Relaxed structures from a DFT study of these cases:
- a Ge dangling bond (backed by three Ge) with added H near the interface of GeO2 on Ge(110)
- a Ge dangling bond (backed by three Ge) near the interface of GeO2 on Ge(110)

They can include metastable forms and reference structures, such as a clean host or a free molecule. Learned potentials proposed many of the starting structures, and made any amorphous part.

A periodic cell (Ge127H5O71, charge -1), relaxed in HSE06:
203
Lattice="11.3532 0 0 0 12.0419 0 -0.2367 0.3268 27.2834" pbc="T T T"
Ge 2.76 2.116 0.706
Ge 8.476 6.131 0.759
Ge 2.637 6.171 0.767
Ge 2.657 10.07 0.817
Ge 8.389 10.116 0.81
Ge 1.334 0.13 0.852
Ge 7.077 0.123 0.925
Ge 7.25 3.992 0.879
Ge 1.316 4.092 0.89
Ge 8.642 1.958 0.971
Ge 7.049 8.104 1.04
Ge 1.192 8.128 1.051
Ge 4.242 2.127 2.713
Ge 5.571 0.074 2.833
Ge 5.689 4.124 2.793
Ge 4.167 6.097 2.769
Ge 9.88 6.106 2.83
Ge 4.161 10.101 2.819
Ge 9.818 10.139 2.832
Ge -0.018 0.045 2.906
Ge -0.004 4.129 2.95
Ge 10 2.091 2.958
Ge 5.597 8.093 2.97
Ge 11.232 8.141 3.058
Ge 2.787 2.12 4.747
Ge 7.009 0.093 4.833
Ge 7.043 4.095 4.834
Ge 2.775 10.083 4.848
Ge 1.418 0.069 4.87
Ge 8.459 2.087 4.859
Ge 1.46 4.189 4.888
Ge 8.455 6.104 4.853
Ge 1.438 8.02 4.922
Ge 7.048 8.124 4.927
Ge 8.442 10.148 4.851
Ge 3.017 6.1 4.998
Ge -0.038 0.09 6.848
Ge 5.617 0.1 6.844
Ge 4.187 2.086 6.783
Ge 5.683 4.014 6.849
Ge -0.034 4.103 6.844
Ge 4.209 10.134 6.838
Ge 9.892 10.123 6.84
Ge 9.898 2.094 6.852
Ge 9.892 6.104 6.867
Ge -0.044 8.112 6.867
Ge 5.694 8.209 6.943
Ge 4.584 6.107 7.384
Ge 2.771 2.104 8.808
H 5.51 6.086 8.752
Ge 2.779 10.109 8.839
Ge 7.083 12.128 8.814
Ge 8.514 2.083 8.872
Ge 1.334 4.104 8.879
Ge 7.088 4.064 8.861
Ge 2.714 6.116 8.937
Ge 8.475 6.101 8.889
Ge 1.327 8.118 8.888
Ge 8.503 10.12 8.871
Ge 1.367 12.126 8.861
Ge 7.083 8.125 8.96
Ge 4.213 2.09 10.793
Ge 5.617 4.099 10.825
Ge 4.239 10.098 10.807
Ge 5.626 12.12 10.773
Ge 9.926 2.111 10.867
Ge -0.049 4.129 10.907
Ge 4.183 6.092 10.909
Ge 9.85 6.12 10.946
Ge -0.041 8.118 10.917
Ge 9.907 10.117 10.867
Ge -0.037 12.126 10.883
Ge 5.632 8.092 10.969
Ge 7.15 12.127 12.676
Ge 2.788 2.071 12.787
Ge 8.453 2.128 12.807
Ge 2.899 10.139 12.831
Ge 1.422 12.084 12.837
Ge 1.361 4.075 12.92
Ge 6.932 4.093 12.883
Ge 2.796 6.094 12.937
Ge 1.449 8.132 12.88
Ge 8.488 10.081 12.854
Ge 8.361 6.107 12.959
Ge 6.977 8.151 13.07
Ge 5.862 0.254 14.682
Ge 9.849 1.932 14.802
Ge 4.198 2.034 14.777
Ge -0.048 8.057 14.807
Ge 9.892 10.036 14.842
Ge 4.351 10.372 14.82
Ge -0.051 12.006 14.783
Ge 11.182 3.995 14.865
Ge 5.445 4.143 14.885
Ge 9.886 6.07 14.893
Ge 4.138 6.24 14.993
Ge 5.519 8.262 15.17
O 7.02 0.333 16.076
O 3.108 1.624 16.127
O 6.729 3.957 16.104
H 9.007 10.029 16.09
O 3.157 10.699 16.082
O 0.82 4.064 16.348
O 0.791 11.964 16.348
O 3.069 6.233 16.416
O 0.801 8.081 16.37
O 9.078 6.329 16.471
Ge 8.452 1.208 16.665
Ge 2.477 12.156 16.738
O 6.146 8.221 16.847
H 6.312 11.457 17.229
Ge 2.019 7.296 17.303
O 5.629 10.942 17.703
O 9.225 12.055 17.738
O 11.12 1.923 17.765
Ge 6.902 3.686 17.811
O 7.983 2.344 17.918
Ge 0.24 3.575 17.915
Ge 9.141 5.81 18.129
O 2.843 8.594 18.103
Ge 6.098 9.358 18.199
O 2.724 0.232 18.448
O 10.26 4.537 18.457
O 7.573 5.125 18.515
O 1.294 6.319 18.55
O 5.423 3.205 18.596
Ge 10.417 0.706 18.809
O 7.716 9.293 18.857
O 1.53 3.603 19.069
O 9.478 7.128 19.23
O 0.155 11.523 19.393
O 3.811 5.277 19.482
Ge 2.073 5.162 19.604
O 5.071 9.023 19.567
Ge 3.359 8.887 19.738
Ge 1.834 11.721 19.834
Ge 4.787 3.944 20.038
Ge 8.267 8.118 20.008
O 9.869 1.621 20.17
O 6.942 7.074 20.419
O 2.491 10.228 20.419
O 3.101 7.622 20.893
O 3.677 3.05 21.012
O 6.155 4.364 21.019
O 1.945 0.836 21.126
O 1.479 5.42 21.214
O 7.502 0.745 21.345
O 8.766 8.948 21.465
Ge 8.998 1.577 21.65
Ge 6.681 5.892 21.64
O 4.667 0.486 21.664
Ge 3.332 1.578 21.862
Ge 1.943 6.914 21.97
O 8.719 3.22 22.077
O 0.529 7.905 22.18
O 6.295 10.39 22.181
Ge 6.224 12.133 22.326
O 5.345 6.519 22.576
O 8.081 5.722 22.675
Ge 7.714 9.531 22.749
O 10.014 0.96 22.914
O 0.004 10.531 23.026
O 2.879 1.885 23.514
Ge 8.63 4.253 23.457
O 2.648 6.481 23.502
Ge 0.23 8.909 23.567
O 8.543 10.749 23.645
O 7.21 8.27 23.813
Ge 10.097 11.499 23.752
O 6.365 0.738 23.94
Ge 5.742 7.363 24.035
O 10.187 4.505 24.192
O 4.553 3.897 24.365
O 10.14 8.383 24.431
O 7.425 3.734 24.609
O 4.449 8.416 24.568
O 1.57 8.74 24.696
Ge 3.056 3.086 24.773
O 1.741 4.244 24.8
Ge 2.026 7.056 25.015
H 3.972 12.279 25.017
O 0.177 2.136 25.174
Ge 5.952 4.45 25.236
O 6.123 6.179 25.24
Ge 0.068 3.886 25.26
Ge 5.444 12.187 25.321
O 10.45 11.652 25.436
O 0.431 6.394 25.46
O 5.97 10.525 25.591
Ge 10.444 7.465 25.894
Ge 4.757 9.35 26.025
O 3.22 2.315 26.332
Ge 10.848 1.044 26.373
O 3.066 6.751 26.368
O 9.079 6.565 26.45
O 3.38 10.248 26.591
O 5.933 0.98 26.761
O 9.34 1.847 26.798
O 5.768 4.057 26.908
H 9.031 10.407 26.85
O -0.23 4.244 26.951
O 10.962 8.556 27.146
O 5.438 8.276 27.185

A periodic cell (Ge127H5O71, net moment 1 μB), relaxed in HSE06:
203
Lattice="11.3532 0 0 0 12.0419 0 -0.2367 0.3268 27.2834" pbc="T T T"
Ge 2.791 2.117 0.688
Ge 8.494 6.134 0.748
Ge 2.648 6.17 0.722
Ge 1.369 0.134 0.826
Ge 2.679 10.075 0.801
Ge 8.422 10.123 0.791
Ge 7.104 0.125 0.918
Ge 7.281 3.987 0.866
Ge 1.339 4.085 0.874
Ge 8.676 1.955 0.958
Ge 1.214 8.135 1.04
Ge 7.078 8.116 1.031
Ge 4.263 6.105 2.633
Ge 4.266 2.121 2.7
Ge 5.604 0.073 2.832
Ge 5.734 4.097 2.795
Ge 9.898 6.109 2.822
Ge 4.182 10.107 2.807
Ge 9.856 10.16 2.813
Ge 0.04 0.045 2.885
Ge 10.042 2.073 2.942
Ge 0.008 4.128 2.931
Ge 5.642 8.12 2.978
Ge 11.245 8.146 3.041
Ge 2.831 2.099 4.747
Ge 2.855 6.103 4.664
Ge 7.032 0.092 4.839
Ge 8.508 2.068 4.841
Ge 7.1 4.072 4.831
Ge 8.474 6.104 4.842
Ge 8.492 10.165 4.834
Ge 1.429 0.069 4.883
Ge 1.439 4.114 4.899
Ge 1.417 8.098 4.935
Ge 7.106 8.147 4.928
Ge 2.824 10.105 4.856
Ge 4.508 6.119 6.438
Ge 5.622 0.095 6.845
Ge 4.201 2.104 6.801
Ge 5.705 4.052 6.813
Ge 9.902 10.117 6.848
Ge -0.032 0.088 6.867
Ge 9.904 2.096 6.86
Ge -0.029 4.114 6.883
Ge 9.887 6.102 6.867
Ge -0.037 8.096 6.91
Ge 5.715 8.158 6.916
Ge 4.224 10.107 6.865
H 3.474 6.097 7.817
Ge 2.767 2.101 8.822
Ge 7.063 12.128 8.822
Ge 8.475 2.099 8.86
Ge 7.053 4.107 8.867
Ge 8.489 6.101 8.907
Ge 2.773 10.104 8.858
Ge 8.468 10.107 8.862
Ge 1.359 12.123 8.879
Ge 1.287 4.065 8.953
Ge 1.284 8.147 8.963
Ge 7.055 8.087 8.973
Ge 2.561 6.107 9.207
Ge 4.195 2.084 10.808
Ge 5.599 4.093 10.848
Ge 4.221 10.102 10.827
Ge 5.615 12.119 10.791
Ge 9.857 2.099 10.886
Ge 9.845 10.116 10.89
Ge -0.081 12.119 10.884
Ge 11.248 4.096 10.954
Ge 4.19 6.09 11.003
Ge 9.833 6.115 10.98
Ge -0.09 8.137 10.966
Ge 5.616 8.099 10.995
Ge 7.107 12.123 12.715
Ge 2.767 2.058 12.801
Ge 8.415 2.114 12.841
Ge 1.388 12.077 12.843
Ge 1.339 4.059 12.939
Ge 6.913 4.089 12.908
Ge 1.432 8.139 12.905
Ge 2.886 10.142 12.854
Ge 8.447 10.087 12.886
Ge 2.763 6.088 12.986
Ge 8.338 6.103 12.983
Ge 6.955 8.145 13.096
Ge 5.83 0.251 14.723
Ge 9.828 1.93 14.824
Ge 4.165 2.026 14.802
Ge -0.065 8.057 14.831
Ge -0.079 12.003 14.799
Ge 11.165 3.989 14.884
Ge 5.419 4.132 14.908
Ge 9.874 6.066 14.906
Ge 9.868 10.031 14.862
Ge 4.33 10.367 14.858
Ge 4.114 6.229 15.035
Ge 5.49 8.25 15.196
O 7.004 0.34 16.097
O 3.053 1.619 16.13
O 6.716 3.938 16.107
H 8.987 10.023 16.111
O 3.104 10.69 16.085
O 0.803 4.068 16.361
O 3.042 6.223 16.448
O 0.778 8.075 16.393
O 0.753 11.95 16.366
O 9.062 6.327 16.475
Ge 8.437 1.209 16.691
Ge 2.439 12.149 16.756
O 6.133 8.191 16.861
H 6.296 11.443 17.238
Ge 1.996 7.295 17.333
O 5.595 10.904 17.655
O 11.106 1.92 17.763
Ge 6.892 3.688 17.82
O 9.211 12.053 17.756
O 7.978 2.351 17.938
Ge 0.223 3.572 17.928
Ge 9.129 5.813 18.137
O 2.833 8.597 18.112
Ge 6.087 9.343 18.203
O 2.711 0.225 18.46
O 10.241 4.533 18.462
O 7.555 5.136 18.513
O 5.41 3.207 18.597
O 1.273 6.319 18.577
Ge 10.413 0.705 18.819
O 7.707 9.3 18.854
O 1.516 3.595 19.077
O 9.475 7.136 19.226
O 0.148 11.521 19.405
O 3.799 5.275 19.481
Ge 2.063 5.151 19.614
O 5.064 9.024 19.576
Ge 3.352 8.888 19.748
Ge 1.826 11.718 19.852
Ge 4.781 3.949 20.041
Ge 8.268 8.129 20.008
O 9.878 1.632 20.176
O 6.946 7.083 20.423
O 2.485 10.226 20.435
O 3.099 7.614 20.892
O 3.673 3.056 21.018
O 6.156 4.368 21.014
O 1.945 0.836 21.14
O 1.478 5.406 21.227
O 7.512 0.747 21.345
O 8.773 8.962 21.46
Ge 6.687 5.893 21.637
O 4.676 0.493 21.661
Ge 9.004 1.586 21.653
Ge 3.337 1.58 21.862
Ge 1.942 6.907 21.965
O 8.721 3.227 22.081
O 0.527 7.896 22.18
O 6.3 10.396 22.188
Ge 6.231 12.14 22.324
O 5.354 6.517 22.58
O 8.086 5.728 22.677
Ge 7.723 9.54 22.747
O 10.019 0.972 22.922
O 0.01 10.535 23.006
O 2.899 1.888 23.52
Ge 8.645 4.263 23.457
O 2.66 6.484 23.494
Ge 0.238 8.916 23.555
O 8.554 10.753 23.651
Ge 10.108 11.503 23.74
O 7.226 8.278 23.814
O 6.377 0.745 23.94
Ge 5.761 7.366 24.031
O 10.206 4.515 24.189
O 4.576 3.913 24.36
O 10.154 8.394 24.434
O 7.452 3.748 24.627
O 4.47 8.422 24.569
O 1.578 8.752 24.687
Ge 3.081 3.099 24.763
O 1.763 4.254 24.809
Ge 2.04 7.07 24.997
H 3.991 12.273 25.029
O 0.205 2.14 25.165
Ge 0.087 3.89 25.25
Ge 5.972 4.463 25.235
O 6.138 6.193 25.25
Ge 5.465 12.19 25.322
O 10.481 11.647 25.424
O 0.455 6.404 25.474
O 5.998 10.531 25.61
Ge 10.462 7.472 25.889
Ge 4.781 9.353 26.022
O 3.259 2.333 26.326
O 3.088 6.763 26.346
Ge 10.875 1.041 26.352
O 9.1 6.565 26.448
O 3.398 10.248 26.583
O 5.952 0.986 26.765
O 9.366 1.837 26.787
H 9.059 10.416 26.829
O 5.787 4.068 26.91
O -0.212 4.24 26.947
O 5.443 8.291 27.208
O 10.968 8.553 27.16

A periodic cell (Ge127H5O71, charge +1), relaxed in HSE06:
203
Lattice="11.3532 0 0 0 12.0419 0 -0.2367 0.3268 27.2834" pbc="T T T"
Ge 2.756 2.114 0.683
Ge 8.46 6.136 0.726
Ge 2.599 6.175 0.745
Ge 1.321 0.138 0.835
Ge 2.642 10.083 0.788
Ge 8.383 10.125 0.779
Ge 7.071 0.128 0.904
Ge 7.249 3.991 0.859
Ge 1.307 4.081 0.87
Ge 8.637 1.959 0.95
Ge 1.174 8.147 1.023
Ge 7.045 8.116 1.024
Ge 4.235 2.124 2.688
Ge 4.227 6.107 2.669
Ge 5.566 0.074 2.814
Ge 5.7 4.102 2.791
Ge 9.86 6.111 2.806
Ge 4.151 10.104 2.791
Ge 9.799 10.148 2.815
Ge -0.021 0.046 2.895
Ge 9.985 2.086 2.946
Ge 11.32 4.128 2.916
Ge 5.612 8.12 2.975
Ge 11.206 8.148 3.022
Ge 2.806 2.1 4.734
Ge 2.815 6.105 4.721
Ge 6.993 0.091 4.816
Ge 8.441 2.085 4.845
Ge 8.444 6.103 4.833
Ge 2.8 10.106 4.841
Ge 8.421 10.148 4.837
Ge 1.406 0.069 4.867
Ge 1.401 4.109 4.875
Ge 7.031 4.101 4.85
Ge 1.38 8.107 4.908
Ge 7.036 8.115 4.955
Ge 4.25 6.113 6.729
Ge 5.621 0.096 6.836
Ge 4.191 2.09 6.782
Ge 9.87 2.077 6.837
Ge 11.279 4.09 6.84
Ge 9.87 6.102 6.847
Ge 4.218 10.118 6.843
Ge 9.862 10.139 6.822
Ge -0.042 0.087 6.852
Ge 5.626 4.083 6.853
Ge 11.263 8.124 6.858
Ge 5.638 8.124 6.961
Ge 2.555 6.109 8.498
Ge 2.783 2.08 8.802
Ge 7.071 4.103 8.844
Ge 2.792 10.116 8.836
Ge 7.066 12.13 8.816
Ge 8.487 2.094 8.855
Ge 1.307 4.046 8.867
Ge 8.495 6.104 8.896
Ge 1.296 8.164 8.863
Ge 8.477 10.115 8.856
Ge 1.356 12.118 8.87
Ge 7.071 8.095 8.96
H 3.538 6.224 9.845
Ge 4.198 2.07 10.807
Ge 4.228 10.101 10.825
Ge 5.634 12.114 10.787
Ge 9.912 2.119 10.856
Ge 5.685 4.019 10.855
Ge -0.045 4.132 10.918
Ge -0.03 8.102 10.922
Ge 9.898 10.095 10.858
Ge -0.053 12.118 10.883
Ge 9.853 6.116 10.961
Ge 5.722 8.169 11.031
Ge 4.451 6.084 11.224
Ge 7.16 12.119 12.693
Ge 2.792 2.051 12.81
Ge 8.482 2.108 12.831
Ge 1.415 12.071 12.846
Ge 1.363 4.049 12.929
Ge 6.976 4.075 12.928
Ge 1.462 8.151 12.886
Ge 2.925 10.143 12.866
Ge 8.526 10.092 12.881
Ge 2.768 6.087 12.999
Ge 8.389 6.102 12.985
Ge 7.034 8.16 13.142
Ge 5.883 0.249 14.709
Ge 9.864 1.931 14.834
Ge 4.208 2.017 14.8
Ge -0.024 8.059 14.83
Ge -0.034 12.014 14.815
Ge 11.195 3.992 14.891
Ge 5.457 4.121 14.911
Ge 9.913 6.072 14.921
Ge 9.922 10.041 14.873
Ge 4.38 10.366 14.872
Ge 4.156 6.22 15.034
Ge 5.528 8.244 15.218
O 7.044 0.346 16.085
O 3.125 1.611 16.146
O 6.747 3.94 16.112
H 9.018 10.02 16.105
O 3.124 10.692 16.061
O 0.846 4.045 16.355
O 3.057 6.207 16.417
O 0.847 8.094 16.372
O 0.801 11.979 16.373
O 9.078 6.35 16.47
Ge 8.467 1.218 16.699
Ge 2.488 12.148 16.768
O 6.134 8.141 16.889
H 6.335 11.411 17.212
Ge 2.038 7.288 17.329
O 5.614 10.856 17.565
O 11.105 1.927 17.763
Ge 6.912 3.691 17.831
O 9.235 12.053 17.754
O 7.997 2.353 17.944
Ge 0.243 3.573 17.925
Ge 9.142 5.827 18.134
O 2.9 8.57 18.109
Ge 6.101 9.326 18.208
O 10.256 4.544 18.424
O 7.571 5.145 18.51
O 2.756 12.244 18.47
O 5.425 3.208 18.594
O 1.294 6.314 18.559
Ge 10.427 0.709 18.828
O 7.722 9.299 18.85
O 1.523 3.597 19.085
O 9.487 7.143 19.229
O 0.169 11.523 19.39
O 3.809 5.273 19.47
Ge 2.075 5.154 19.617
O 5.083 9.067 19.594
Ge 3.373 8.884 19.758
Ge 1.842 11.71 19.854
Ge 4.789 3.948 20.039
Ge 8.277 8.131 20.014
O 9.886 1.63 20.184
O 6.948 7.089 20.418
O 2.476 10.206 20.432
O 3.126 7.607 20.899
O 3.677 3.057 21.013
O 6.161 4.375 21.009
O 1.952 0.833 21.135
O 1.489 5.416 21.227
O 7.515 0.74 21.342
O 8.774 8.961 21.469
Ge 6.683 5.901 21.635
O 4.676 0.495 21.663
Ge 9.003 1.583 21.658
Ge 3.338 1.583 21.862
Ge 1.96 6.91 21.974
O 8.709 3.222 22.085
O 0.551 7.909 22.177
O 6.297 10.393 22.189
Ge 6.232 12.137 22.321
O 5.348 6.522 22.578
O 8.079 5.732 22.677
Ge 7.718 9.536 22.753
O 10.014 0.968 22.928
O 0.013 10.536 23.022
O 2.881 1.89 23.515
Ge 8.628 4.264 23.457
O 2.659 6.479 23.512
Ge 0.24 8.913 23.558
O 8.549 10.745 23.66
Ge 10.101 11.499 23.745
O 7.212 8.279 23.824
O 6.38 0.738 23.94
Ge 5.745 7.37 24.032
O 10.189 4.521 24.189
O 4.555 3.907 24.362
O 10.146 8.376 24.413
O 7.434 3.757 24.63
O 4.449 8.42 24.576
O 1.562 8.739 24.711
Ge 3.06 3.094 24.763
O 1.746 4.253 24.82
Ge 2.028 7.058 25.014
H 3.977 12.271 25.002
O 0.183 2.143 25.168
Ge 0.066 3.893 25.248
Ge 5.95 4.466 25.233
O 6.109 6.197 25.257
Ge 5.449 12.189 25.309
O 10.459 11.646 25.434
O 0.44 6.393 25.489
O 5.975 10.531 25.622
Ge 10.439 7.463 25.874
Ge 4.749 9.36 26.023
Ge 10.843 1.048 26.35
O 3.226 2.319 26.327
O 9.073 6.559 26.434
O 3.065 6.755 26.379
O 3.366 10.264 26.575
O 5.919 0.99 26.756
O 9.336 1.843 26.788
H 9.038 10.415 26.83
O 5.755 4.069 26.909
O 11.111 4.237 26.947
O 5.386 8.306 27.234
O 10.925 8.549 27.15
